Simulation summary

* MnSb (P63/mmc): DFT-PBEsol net moment 1.43 μB/atom; vs observed: saturation moment per atom = 1.76 μB (0 K)
* inverse Heusler Mn2CoSi, (110) facet, 4.0 Å thick film: DFT-r2SCAN net moment 2.21 μB/atom
* rock-salt CrN (Fm-3m), (110) surface, 7.2 Å film: DFT-PBEsol (remark: not the ground state; doubtful) net moment 0.34 μB/atom
* MnFePtNi (R3m): DFT-r2SCAN (remark: not the ground state) net moment 1.88 μB/atom